Calculated properties

Calculations on K migration by the vacancy mechanism in MoN (Pnma) (on Mo's site, paired with a vacancy of Mo, axes b < c < a) with r2SCAN (remark: not checked against measurements; the perfect host can distort, which makes this less sure; a structure wasn't relaxed in its final electronic state; activation energies built on it missed their lab check) yield a migration barrier (along [010]) of 2.92 eV, a upper bound on the migration barrier (within the (100) plane) of 3.44 eV, a upper bound on the migration barrier (in all three dimensions) of 3.73 eV and a top of the highest hop in which the guest moves (above the lowest guest-vacancy pair) of 0.07 eV.

Calculations on one C atom on free-standing monolayer 1H-MoS2 with one S vacancy in the upper face with RPBE-D3(0) on r2SCAN+rVV10 geometries (remark: r2SCAN+rVV10 missed the one such barrier measured; bonds of the sheet break open; new bonds form within the sheet; a lower site may be missing; only between two bound sites, not for getting free; partly strain, at r2SCAN+rVV10's lattice constant) yield a barrier to pass through the sheet from where it lands (from above) of 4.37 eV and a barrier to pass through the sheet from where it lands (from below) of 0.99 eV.

With r2SCAN+rVV10, we obtain for 2H-MoS2 (P63/mmc) with F on 1% of the S sites (3.7×10²⁰ cm⁻³) (bulk layered crystal, periodic array of neutral dopants, at the undoped r2SCAN+rVV10 lattice, a competing form, site symmetry 3m) (remark: not checked against measurements) an energy relative to the preferred form with site symmetry m of 0.22 eV, a mean nearest-neighbor distance of F of 2.266 Å, a displacement of F from the lattice site of 0.23 Å and a magnetic moment per dopant of 1 μB.

With r2SCAN, we obtain for a La(Al)-Si(Al) pair in alpha-Al2O3 (energetically preferred configuration in each charge state) (remark: not checked against measurements) a lowest principal value of the elastic dipole (positive if it expands the crystal) (charge -1, Fermi level at the valence band top) of 29.3 eV, a middle principal value of the elastic dipole (positive if it expands the crystal) (charge -1, Fermi level at the valence band top) of 50.9 eV and a highest principal value of the elastic dipole (positive if it expands the crystal) (charge -1, Fermi level at the valence band top) of 57.2 eV.

Calculations on [Pt(OH)4(H2O)2](aq) + C3H4N2(aq) = [Pt(C3H4N2)(OH)4(H2O)](aq) + H2O (ligand, in any protonation state: imidazole) with LC-ωPBE-D3(BJ)/SMD//B3LYP-D4 with no outer waters (remark: not checked against measurements, and ωB97M-V/SMD's mean absolute error on binding constants is 9.3 log units) yield a log10 of the equilibrium constant at 25 °C of 13.2.

With optB86b-vdW on r2SCAN geometries, we obtain for Rh on Nb's site in NbC (Fm-3m) (rich limits set by the pure elements or spontaneous vacancies, ignoring other compounds) (remark: not checked against measurements) a solution energy (Nb-rich, Rh from bulk Rh) of 2.45 eV and a solution energy (C-rich, Rh from bulk Rh) of 2.32 eV.

Calculations on a La(Hf)-H(i) pair in zircon-type HfSiO4 (charge 0, atom: Si with 4 O at 1.58 to 1.70 Å, 2.2 Å from the defect) with r2SCAN yield a Bader charge of Si (ground state) of 3.19 e and a change in the Bader charge of Si (from the perfect crystal) of 0.00 e.

With a mean-field microkinetic model on rev-vdW-DF2 (worse than guessing on published processes), we obtain for thermal ALD of CuAl2 on Al/Cu-terminated θ-CuAl2(101) from Cu(acac)2, then Al(CH3)2Cl, then H2 (doses: 10 Pa for 2 s then 100 Pa for 10 s then 100 Pa for 10 s, with 5 s purges, acac: acetylacetonate) (remark: this model missed its lab check; growth from the precursor alone may be false; the precursor already loosens a ligand as it lands; the model has no sink for the precursor's carbon, so any that stays limits growth; saturation is unsure, as dense layers rebuild the surface; no growth of CuAl2, with solid C favoured; that may be false, as this functional puts deposition too far uphill; not yet steady) a net Al growth per cycle (200 °C) of -0.0077 atoms/nm² and a net Cu growth per cycle (200 °C) of 0.028 atoms/nm².

Calculations on wet etching of the B-O bond of [BF3-OSiH3]⁻ by water (cluster model of borosilicate glass) (in neat water with 3 additional explicit waters, direct route without adduct formation) with DLPNO-CCSD(T)/CBS//B3LYP-D4 plus ωB97M-V/SMD solvation (remark: this method missed its lab check) yield a Gibbs energy of the reactant complex relative to the separated reactants (25 °C) of 16.3 kJ/mol, a Gibbs energy of the transition state relative to the separated reactants (B-O forms and B-O breaks, 25 °C) of 159.4 kJ/mol and a Gibbs energy of the product complex relative to the separated reactants (25 °C) of 27.3 kJ/mol.

With r2SCAN, we obtain for a Zn atom (bonded to 4 O; to 5 O without the defect; 3.94 Å from the defect) at an O vacancy holding one H (charge +1; as H on metal; the missing O was bonded to 2 Ga and 1 Zn; nearest metals Ga at 1.7 Å, Zn at 2.0 Å, Ga at 2.9 Å, Zn at 3.1 Å and Ga at 3.4 Å) in amorphous Ga-Zn mixed oxide with a molar Ga-to-Zn ratio of 1:5 (remark: not checked against measurements; a learned potential made the glass; without the cell's charged background, about 0.2 eV higher per unit of positive charge; with the core hole its sign may differ) an initial-state Zn 1s binding-energy shift (relative to its element's mean in the defect-free film) of -0.01 eV and an initial-state Zn 1s binding-energy shift (relative to the same atom without the defect) of 0.12 eV.

Calculations on a surface Zr atom (bonded to 6 O, and to Cl of the adsorbate; 1.7 Å below the adsorbate-free surface's top heavy atom; one of 2 alike) beside intact adsorbed Si2Cl6 on monoclinic ZrO2(-111) hydroxylated to 4.5 bridged OH groups/nm² (areal coverage of 0.75 per square nanometer) with r2SCAN ΔSCF on r2SCAN+rVV10 geometries (remark: its lab check passed, but had no case like this; partly dissociated, with a bond stretched by over 18%; its calibration, in a metal, may not carry over; a bond of the surface opens; less sure for a transition metal in a compound) yield a core-level Zr 3d5/2 binding energy (from the vacuum level of the adsorbate-free surface, calibrated to one measured line) of 186.29 eV.

With r2SCAN+rVV10, we obtain for a shorted capacitor of wurtzite ZnO (0001) between N-ended HfN(111) electrodes (8 cation planes thick, rock-salt HfN strained to fit the film, abrupt single-domain model) (remark: not checked against measurements; an electrode reconstructed) an out-of-plane strain in the film's middle (relative to the bulk at the same in-plane lattice) of 0.2 %.

With G₀W₀@r2SCAN + r2SCAN+rVV10 relaxation energies, we obtain for W(i) in ordered AlSb0.75As0.25 (P-43m) (ordered phase of the alloy) (remark: a lower state may be missing; spin-orbit coupling matters here, and is left out; less sure for a partly filled d or f shell; not converged with the cell's size; not checked against measurements) a transition level above valence band (+1/0) of 0.85 eV.

Calculations on an O(i)-O(i) pair in bixbyite In2O3 (charge -2, C1 symmetry, local vibrational mode: the 2nd highest of 5) with r2SCAN yield a share of the mode's kinetic energy (on an O 2.55 Å from the defect's O) of 0.34, a share of the mode's kinetic energy (on an O 2.54 Å from the defect's O) of 0.24, a share of the mode's kinetic energy (on the defect's O nearest to In) of 0.16, a share of the mode's kinetic energy (on an O 2.64 Å from the defect's O) of 0.02 and a share of the mode's kinetic energy (on an O 2.63 Å from the defect's O) of 0.02.

With r2SCAN+rVV10//rev-vdW-DF2, we obtain for Ir(EtCp)(cod) adsorbed on Ir(211) precovered with 7.7 NH per nm² (1.82 nm² cell, cod: 1,5-cyclooctadiene) (remark: the same calculation in rev-vdW-DF2 missed its lab check on clean surfaces; an adsorbed state may be short-lived; an adsorbate's ring lies on the surface, and has nearly left its metal; it binds differently on the clean surface) a change in adsorption energy from the clean surface (positive if weaker) of 3.80 eV.

With rev-vdW-DF2, we obtain for the reaction HfHCpCl* → HfHCl* + (Cp)* on Hf/N-terminated HfN(100) (remark: this method puts whole depositions too far uphill) a reaction energy (each species adsorbed separately) of 0.89 eV.

Calculations on a single Zn adatom on Ru(0001), with a quarter layer of O in hcp hollows (2×2) (unreacted with the surface) with r2SCAN+rVV10 (remark: this method missed its lab check; the slab's magnetism may be an artefact) yield a binding energy against the free atom (positive if bound) of 1.48 eV.

Calculations on Mn(Bi) in alpha-Bi2Te3 with DD-RSH-CAM (remark: this charge state isn't settled) yield a distance from the Mn atom to its nearest neighbour, Te (charge -1) of 2.94 Å and a displacement of the Mn atom from the lattice site (charge -1) of 0.11 Å.

Calculations on P(Mg) in ordered Mg0.25Zn0.75Se (P-43m) (ordered phase of the alloy) with DD-RSH-CAM yield a distance from the P atom to its nearest neighbour, Se (charge 0) of 2.48 Å, a displacement of the P atom from the lattice site (charge 0) of 0.63 Å, a distance from the P atom to its nearest neighbour, Zn (charge -1) of 2.43 Å, a displacement of the P atom from the lattice site (charge -1) of 0.81 Å, a distance from the P atom to its nearest neighbour, Se (charge -2) of 2.27 Å and a displacement of the P atom from the lattice site (charge -2) of 1.45 Å.

With rev-vdW-DF2, we obtain for Br-precovered Mo(110) (6.2 Br per nm²) with adsorbed CH2 (cell cross-section 1.12 nm^2) (remark: this method missed its lab check on clean surfaces) a formation energy (against CH4(g) and H2(g)) of 0.37 eV and a change in adsorption energy from the clean surface (positive if weaker) of 0.13 eV.

Calculations on gaseous BBr2(NHMe2) (name: dibromo(dimethylamine)boron) with ωB97M-V//ωB97X-D3(BJ) (remark: not checked against measurements) yield an adiabatic electron affinity of 0.48 eV.

Calculations on the bimolecular gas-phase exchange IrCl3 + SiH2I2 → IrCl2I + SiH2ClI with transition-state theory with Eckart tunneling on ωB97M-V//ωB97X-D3(BJ) (remark: not checked against measurements; overstated, as the saddle lies below the reactants; strong spin-orbit coupling is left out) yield a log10 of the rate constant in cm³ molecule⁻¹ s⁻¹ (100 °C, high-pressure limit) of -9.9, a log10 of the rate constant in cm³ molecule⁻¹ s⁻¹ (200 °C, high-pressure limit) of -10.7, a log10 of the rate constant in cm³ molecule⁻¹ s⁻¹ (300 °C, high-pressure limit) of -11.5 and a log10 of the rate constant in cm³ molecule⁻¹ s⁻¹ (400 °C, high-pressure limit) of -12.1.

With r2SCAN, we obtain for an O atom (bonded to 3 Ga at 1.83 to 1.96 Å) in a-InGaZnO (In:Ga:Zn = 2:3:1) (quenched, defect-free, sample ID 3) (remark: such values missed their lab check; a learned potential made the glass) a quadrupole coupling C_Q of ¹⁷O of 4.16 MHz and a field-gradient asymmetry η of 0.46.

Calculations on Si2H6 adsorbed on Si-terminated MnP-type RhSi(011) (axes b < a < c) precovered with 4.4 CH2CHCH2 per nm² (cell cross-section 1.58 nm^2) with rev-vdW-DF2 (remark: this method missed its lab check on clean surfaces; an adsorbed state may be short-lived) yield an adsorption energy (negative if bound) of -0.36 eV.

Calculations on the aqueous cleavage of the Si-H bond of Si(OSiH3)2(SiH3)-H (a cluster model of silicon's native oxide) by F⁻ with NH4⁺ (3 additional explicit water molecules, 1 M preassociated etchant, associative pathway) with r2SCAN-D4/SMD//B3LYP-D4 (remark: this method missed its lab check) yield a Gibbs energy of the reactant complex relative to the separated reactants (25 °C) of 19.5 kJ/mol, a Gibbs energy of the first transition state relative to the separated reactants (Si-F forms, 25 °C) of 40.5 kJ/mol, a Gibbs energy of the intermediate relative to the separated reactants (adduct, 25 °C) of 24.0 kJ/mol, a Gibbs energy of the second transition state relative to the separated reactants (Si-N forms, Si-H breaks and H transfer, 25 °C) of 48.1 kJ/mol and a Gibbs energy of the product complex relative to the separated reactants (25 °C) of -68.1 kJ/mol.

With r2SCAN on HSE06 geometries, we obtain for Ta(Si) in 4H-SiC (4H polytype, charge 0, spin 1/2, on the quasi-cubic site of Si, about C1 symmetry, nucleus: Si with 4 C at 1.86 to 1.91 Å, 3.04 Å from the atom with the most spin) (remark: not fully relaxed) a net spin on the atom (in its Voronoi cell) of 0.019 electrons.

Calculations on an O atom (neighbours In at 2.12 Å (which has 6 O), In at 2.15 Å (4 O), In at 2.22 Å (6 O), In at 2.33 Å (5 O); 2.38 Å from the defect) at an O vacancy (charge 0; the missing O was bonded to 4 In; nearest metals In at 1.6 Å, In at 1.9 Å, In at 2.0 Å, In at 2.7 Å and In at 3.6 Å) in a-InGaZnO (In:Ga:Zn = 4:1:1) with r2SCAN (remark: such values missed their lab check; a learned potential made the glass) yield a quadrupole coupling C_Q of ¹⁷O of 2.55 MHz and a field-gradient asymmetry η of 0.60.

With transition-state theory with Eckart tunneling on PW6B95-D3(BJ)//ωB97X-D3(BJ), we obtain for the reaction of MoHCl4 with H2 to form MoH2Cl3 and HCl in the gas phase (remark: the same calculation in ωB97M-V missed its lab check on rates; a lower saddle may exist) a log10 of the rate constant in cm³ molecule⁻¹ s⁻¹ (100 °C, high-pressure limit) of -26.0, a log10 of the rate constant in cm³ molecule⁻¹ s⁻¹ (200 °C, high-pressure limit) of -23.0, a log10 of the rate constant in cm³ molecule⁻¹ s⁻¹ (300 °C, high-pressure limit) of -21.1 and a log10 of the rate constant in cm³ molecule⁻¹ s⁻¹ (400 °C, high-pressure limit) of -19.7.

With PBE0-D3(BJ) on r2SCAN+rVV10 geometries, we obtain for the reaction Si-O + HBr → Si-Br + H-O of one molecule with one Si-O bond in amorphous La2Si2O7 (at one 1.66 Å bond picked as typical, with the attacked Si bonded to 4 O, and the leaving O to 2 Si at an angle of 118° to the bond) (remark: not checked against measurements; a learned potential made the glass; other bonds change too; the search is unsure in glasses with a metal) an energy of the molecule beside the bond before it reacts (relative to the free gas and the empty glass) of 1.69 eV.

Calculations on the dissociation of adsorbed SiHF into adsorbed SiF and H on the Co/Si-terminated CoSi2(110) surface with RPBE//rev-vdW-DF2 yield an activation barrier from the adsorbed reactant of 0.15 eV.

Calculations on those unreacted O-H bonds that were held in place (5 per cell) around the step O-SiH2I* + H2O → O-SiH2(OH)* + HI (earlier: SiH2I2 binds at O-H and loses I as HI) on α-cristobalite SiO2(101) with a single-silanol density of 4.9 nm⁻² (supercell cross-section 1.6 nm²) with finite-field PBEsol (remark: not checked against measurements; each bond is taken as a local mode) yield a summed infrared intensity of their stretches (before the step, field normal to the surface) of 36 km/mol.

Calculations on a B(Al)-Mg(Al) pair in wurtzite AlN (P63mc) (charge 0, spin 1/2, about Cs symmetry, nucleus: B with 3 N at 1.47 to 1.54 Å, part of the defect, 2.77 Å from the atom with the most spin) with r2SCAN on HSE06 geometries yield a quadrupole coupling eQVzz/h of ¹¹B of 3.57 MHz and a net spin on the atom (in its Voronoi cell) of -0.002 electrons.